Calculated properties

| formula | case | method | remark | Ge 2p ΔBE, final-state part (with defect minus without, same atom) [eV] |
|---|---|---|---|---|
| SiO₂ on Si₀.₇₅Ge₀.₂₅(001) pseudomorphic to Si | Ge atom (bonded to 3 Si at 2.40 to 2.55 Å; 2.0 Å from the defect's centre; 7.3 Å into the Si0.75Ge0.25 from the interface) at a Ge vacancy (charge 0; 6.3 Å into the Si0.75Ge0.25 from the interface) in a stack | PBEsol ΔSCF on HSE06 geometries | atoms' shifts narrowly missed their lab check; one small model of the interface; the alloy is an ordered stand-in | -0.30 |